Computed values

* Ge-I, substitutional chromium dopant (Cr_{Ge}), on 1 of 54 sublattice sites: DFT (r2SCAN) (remark: doubtful: the moment doesn't fit the electron count, so bands are partly filled on this k-mesh) net spin magnetisation per cell 2.212 μB, maximum local spin moment 2.932 μB
* SrPd2In (P63/mmc), (10-10) surface, 4.0 Å film: HISS (remark: doubtful: it includes the strain energy of another functional's geometry) surface energy σ 1.1 J/m2
* HfZr₄NbN₆ (P3m1), substitutional selenium on the nitrogen site (Se_{N}) (site 6 of 6), on 1 of 18 sublattice sites: MACE-MPA-0 (machine-learned potential) energy of substitution 2.7 eV
* MnRu₄FeGa₂ (P4/mmm), substitutional zinc on the gallium site (Zn_{Ga}) (site 1 of 2), on 1 of 8 sublattice sites: DFT (PBEsol) (remark: doubtful: the average over energy may be far from the value at the Fermi level itself, and can even change the other way) degree of spin polarisation around E_F 41.45 %
* AuCu₅Zn₂ (Pbam), neutral vacant copper site (Va_{Cu}) (site 2 of 3), 32 atoms/cell: hybrid DFT (HSE06) near-Fermi-level density of states (DOS, window half-width ≈ 0.4 eV) 0.222 states/eV per atom
* Y₂IrIn (P4/mmm): SevenNet-0 (machine-learned potential) (remark: doubtful: it relaxed to a cell whose proportions differ from the given one's by over 8%) formation energy from the elements -0.7 eV per atom
* ordered BaSe₀.₆S₀.₂Te₀.₂ (Cm): DFT-LDA (remark: doubtful: it includes the strain energy of another functional's geometry) energy of mixing ΔE_mix (reference states: Ba₅Se₄Te and Ba₅S₄Te, both in space group I4/m) 2.877 meV/atom
* Hf₃Zn₂In (P4/mmm): DFT (PBEsol) formation energy from the elements -0.2 eV per atom
* ZrNbCo4 (F-43m), Ta substituting for Zr, 1 in 4: DFT (r2SCAN) near-Fermi-level density of states (DOS, window half-width ≈ 0.4 eV) 1.054 states/eV per atom, degree of spin polarisation around E_F 1.96 %, net spin magnetisation per cell 22.2 μB, maximum local spin moment 1.569 μB
* Mo₂RuAl₅ (P4/mmm), substitutional palladium on the ruthenium site (Pd_{Ru}), on 1 of 4 sublattice sites: DFT (PBEsol) lattice constant a 3.801 angstrom, c-axis lattice parameter 8.167 angstrom, average distance from the impurity site to the 12 nearest atoms 2.743 angstrom, relative change in mean atomic volume 0.550 %
* Ca₃AsP₂ (P6̄2m), neutral interstitial nitrogen (Nᵢ), 36 atoms/cell: DD-r²SCANH (remark: doubtful) calculated largest gap near E_F 0.813 eV, calculated energy gap between occupied and unoccupied states 0.813 eV
* Ir₃Ni (P6̄m2), (112̄0) face, 8.1 Å thick film: BLYP (remark: doubtful: it includes the strain energy of another functional's geometry) surface energy σ 2.4 J/m2
* Mn (Pm-3n), (111) surface, 6.6 Å film: DFT (PBEsol) (remark: doubtful) net spin moment 0.7 Bohr magnetons per atom
* K₂Sn₃Te₅ (C2/m): HISS calculated VBM–CBM gap 0.4 eV
* ZnSb₂ (P2₁/c), (001) face, 12.9 Å thick film: hybrid DFT (HSE06) calculated E_g (direct) 1.144 eV
* TaWSe₃Te (Imm2), neutral vacant selenium site (Va_{Se}) (site 2 of 3), 24 atoms/cell: r²SCAN+rVV10 average outward breathing displacement of the defect's nearest neighbours -0.127 angstrom, maximum host-atom displacement Δr_max 0.174 angstrom